c-BN, copper atom occupying a boron lattice site, charge 0, spin 1, about C2v symmetry, nucleus: B with 4 N at 1.54 to 1.57 Å, 2.59 Å from the atom with the most spin, mean of 2 alike
functional: PBEsol on HSE06 geometries
isotropic component of the boron-11 hyperfine interaction: -2.81 MHz
¹¹B anisotropic hyperfine constant b (A∥ = a + 2b): 1.09 MHz
nuclear quadrupole coupling constant of ¹¹B: -0.19 MHz
Voronoi atomic spin population ρ: 0.005 electrons